Simulation summary

## cubic Tl₃TaS₄ in I4̄3m, cubic
r²SCAN results
incompressibility: 24 GPa

## Cu2SnSe2S in Cmc21, (310) surface
r²SCAN results
surface energy γ: 0.32 J m⁻²

## Ta3Si in P42/n
r²SCAN results
rigidity modulus: 96 GPa
E: 251 GPa

## Na2SiS3 in Cmc21
r2SCAN+rVV10 results
volume: 23.5 Å3/atom